{"compound": "Ni4Cu2Be3Si3", "space_group": "P2_1", "system": "H interstitial", "method": "r2SCAN", "binding energy of an extra hydrogen atom to the host lattice [eV]": -0.68, "volume occupied by a single inserted H atom [Å³]": 3.2, "total magnetic moment of the cell with one extra H atom relative to the pristine cell [μB]": 0.00}